Calculated properties

NaBa2ZrN3 (P4/nmm, #129) by r2SCAN => net spin moment 0.00 μ_B/atom
LiV3Zn2B4 (Pmmm) by r2SCAN => net spin moment 0.00 μ_B/atom
NaBTeO5 (C2, #5) by r2SCAN => net spin moment 0.00 μ_B/atom
Ca3Mg (Pm-3m, #221) by r2SCAN => net spin moment 0.00 μ_B/atom
Sr(ClO4)2 (I-4, #82) by r2SCAN => net spin moment 0.00 μ_B/atom
KLi6IrO6 (R-3m, #166) by r2SCAN (remark: the magnetic order is undecided) => net spin moment 0.14 μ_B/atom
Mn2OF2 (I-42d, #122) by r2SCAN+U => net spin moment 0.00 μ_B/atom
URe4B4 (P42/nmc, #137) by r2SCAN => net spin moment 0.00 μ_B/atom